Calculated properties

According to DFT-HSE06, InAl$_{3}$Ga$_{3}$P$_{4}$Sb$_{3}$ (Cm, #8) (biaxial ε$_{∥}$ = -3%, (001) plane) (remark: without LO-TO splitting) has a highest Γ-point phonon frequency of 455 cm-1.